DFT results

At the r2SCAN with HSE06 band edges level, F replacing O (F_O) in monoclinic La2YRhO6 in P21/c (on the 4e position, fractional coordinates 0.15, 0.04, 0.26) shows an emission width at 300 K (hole capture at charge 0) of 0.67 eV.
At the hybrid DFT (HSE06) level, the Ge–O complex (Ge_Al–O_i) in α-Al2O3 in R-3c shows a metastable transition level above valence band (+1/0) of 4.10 eV, a metastable transition level below conduction band (+1/0) of 4.00 eV, a metastable transition level above valence band (0/-1) of 3.35 eV, a metastable transition level below conduction band (0/-1) of 4.75 eV, a metastable transition level above valence band (-1/-2) of 6.04 eV and a metastable transition level below conduction band (-1/-2) of 2.07 eV.